First-principles data

Task: estimate the PBEsol result for monoclinic YMn3Zn9 [C2/m] (remark: not the ground state).
Answer: average distance from the Zn site to the atoms in its nearest-neighbour shell 2.787 Å